Calculated properties

ωB97X-D3(BJ) gives the gas-phase formation of PtH4F2 and BH2F from PtH3F3 and BH3 via ligand exchange a B-F distance (new bond, second product) of 1.32 Å, a Mayer bond order (MBO) of the newly formed B–F bond in the second product of 1.21 and a Hirshfeld atomic charge of B in the second reaction product of 0.26 e.